Computed values

With DFT-LDA, we obtain for Mg1 O4 Si2 (Imma) an average volume per atom of 10.3 Å3/atom.

With MACE-MPA-0 (machine-learned potential), we obtain for Ag3 Au1 Mg4 (Im-3m) (-0.75% biaxial strain in the (001) plane) a strain energy of 0.302 meV atom⁻¹ and an avg. in-plane stress (+ = tension) of -0.349 GPa.

With DFT (PBEsol), we obtain for ordered Ga0.25Al0.75As0.25Sb0.75 (Cm) a theoretical bandgap energy of 0.38 eV.

Calculations on Co1 Ge4 Pt3 (Pm) (+1.6% biaxial strain in the (010) plane) with MACE-MPA-0 (machine-learned potential) yield a strain energy of 4.179 meV atom⁻¹ and an avg. in-plane stress (+ = tension) of 2.576 GPa.

With SevenNet-0+D3(BJ) (machine-learned potential), we obtain for ordered AlSe0.5S0.5 (R3m) a bulk modulus B_0 of 20 GPa.

Calculations on Sn3Ge3N8 (R3) (+0.8% biaxial strain in the (0001) plane) with DFT (PBE) yield a lattice parameter along the a axis of 10.27 Å, a cell length c of 6.287 Å, a mass density of 5.957 g/cm3, a mean nearest-neighbor separation of 1.915 Å, a shortest N–neighbor distance in the first coordination shell of 1.851 Å and a maximum first-shell bond length around nitrogen of 2.073 Å.

With rev-vdW-DF2, we obtain for ordered Mg0.5Cd0.5PbO2 (P4mm) (at 4 GPa) a theoretical bandgap energy of 0.99 eV.

Calculations on Hf3V2S10 (P-3m1) with DFT-LDA (remark: doubtful: it includes the strain energy of another functional's geometry) yield a formation energy of -1.54 eV/atom.